At the r2SCAN level, carbon on the oxygen site in alpha-quartz silicon(IV) oxide (net magnetization 1 μB (q = +1), 2 μB (q = 0), metastable geometry for q = +1) (remark: one charge is never the lowest (negative U); from an extrapolated curve; such barriers missed their lab check, and real ones can be far lower) shows a ΔEb for hole capture, q = 0 (classical, from potential energy curves along the configuration coordinate) of 0.03 eV and a ΔEb for h⁺ capture (Marcus), initial charge state 0 of 0.04 eV. According to r2SCAN, a Ga atom (bonded to 4 O at 1.83 to 1.87 Å) in a-InGaZnO4 (low density, 5.24 g/cc) (melt-quench model no. 7, without defects) (remark: such values missed their lab check; a learned potential made the glass) has a ⁷¹Ga NMR quadrupolar coupling parameter C_Q of 8.2 MHz and an asymmetry parameter η of the electric field gradient tensor of 0.83.